Simulation summary

compound & symmetry & theory & result \\
\hline
Co₇RhNi₂ & No. 156 & mBEEF & density of states within about 0.2 eV of the Fermi level 0.752 states/eV per atom; spin polarisation near the Fermi level -56.21 %; largest spin moment on one atom 1.969 μB \\
ScHfIn & No. 129 & WC & density of states within about 0.2 eV of the Fermi level 0.886 states/eV per atom \\